DFT results

Within DFT-PBEsol, Mg$_{2}$PtAl (space group P6$_{3}$/mmc) is found to have a lowest optical phonon at the zone centre (negative if imaginary) of 72.57 cm⁻¹. Within MS-B86bl, Mn$_{6}$FeAlO$_{2}$ (space group Fm$\bar{3}$m) is found to have a net moment of 2.16 μB per atom.